CaSb2O6 (P42/mnm) / DFT (PBE) / net magnetic moment μ 0.00 μB per atom
CrN (P-6m2) / DFT (r2SCAN) / density 6.46 g/cm^3 / decomposition energy ΔEd (compound minus competing phases) 333 meV/atom / crystal binding energy relative to isolated atoms 4.67 eV per atom / DOS at EF 0.37 per eV per atom; vs measured: CrN (NaCl type, Fm-3m): cohesive energy = 5.14 eV per atom; CrN (fcc, Fm-3m): density = 6.14 g/cm³
FeTa₃O₆ (P6₃/mcm, No. 193) / DFT (PBE) / maximum magnetic moment on an individual atom 3.48 μ_B / μ_0M_s 0.00 T / magnitude of the spin polarisation P at the Fermi energy 0.0 % / energy by which FM order is favored over the best competing order -9 meV per magnetic atom
ScUO₄ (P2₁/c, No. 14) / DFT (r2SCAN) / E_form -3.67 eV per atom